crystal, system, theory, QTAIM charge of the Ce atom with the defect in the +2 charge state [e], QTAIM charge of the Ce atom with the defect in the +1 charge state [e]
cubic SrTiO₃, substitutional Ce impurity at the Sr site, r2SCAN, 2.40, 2.18